Computed values

pre-reaction complex of the gas-phase silylation CuCl + SiH₂Cl₂ → Cu(SiHCl₂) + HCl, calculated as a singlet
functional: r2SCAN-D4//ωB97X-D3(BJ)
remark: not checked against measurements
H − H(separated reactants) at 298 K: -107.9 kJ/mol

tetragonal (P42/nmc) phase of ZrO₂ with cation-site Sc on 3.12% of cation sites and anion-site F on 1.56% of anion sites, σ = 0, single SQS configuration, Zr₃₁ScO₆₃F
functional: r2SCAN+rVV10
effective coordination number (ECN) of F: 3.0
mean bond length around F: 2.235 Å